Q: What does WC give for Fe incorporated on the W sublattice (site 2 of 2) in hexagonal W₃MoSe₈ [P-6m2, no. 187] (1 in 9)?
A: The net spin magnetization integrated over the cell is 2 μ_B and the maximum local spin moment is 1.433 μ_B.

Task: estimate the WC result for Y incorporated on the Ba sublattice (5-fold site) in tetragonal Ba₂S₃ [I4₁md, no. 109] (25% Y) (remark: doubtful).
Answer: net spin magnetization integrated over the cell 0.500 μ_B and maximum local spin moment 0.132 μ_B

Q: What does LAK give for a neutral In vacancy (site 1 of 2) in In2GaAlN4 [I-4] (under +1.5% of biaxial strain in the (001) plane, 32-atom cell)?
A: The net spin magnetization integrated over the cell is 1 μ_B and the maximum local spin moment is 0.189 μ_B.

Task: estimate the r2SCAN meta-GGA result for N incorporated on the Se sublattice in orthorhombic Na₂ZnSe₂ [Ibam, no. 72] (12.5% N).
Answer: net spin magnetization integrated over the cell 1 μ_B and maximum local spin moment 0.568 μ_B

Q: What does LAK give for Sb incorporated on the Se sublattice in rhombohedral Cd₂SeTe [R3m, no. 160] (1 in 7)?
A: The net spin magnetization integrated over the cell is 1 μ_B and the maximum local spin moment is 0.242 μ_B.

Q: What does PBEsol+D3 give for C substituting for N (site 5 of 8) in GeSi5N8 [Pm] (1 in 16)?
A: The net spin magnetization integrated over the cell is 1 μ_B and the maximum local spin moment is 0.220 μ_B.

Q: What does DFT (PBE) give for a neutral Hf vacancy (site 1 of 2) in orthorhombic Hf₃ZrO₈ [Pmm2, no. 25] (24-atom cell)?
A: The net spin magnetization integrated over the cell is 4 μ_B and the maximum local spin moment is 0.748 μ_B.

Task: estimate the DFT (PBE) result for neutral interstitial N in tetragonal Hf₂N₂O [I4/mmm, no. 139] (25-atom cell).
Answer: net spin magnetization integrated over the cell 1 μ_B and maximum local spin moment 0.582 μ_B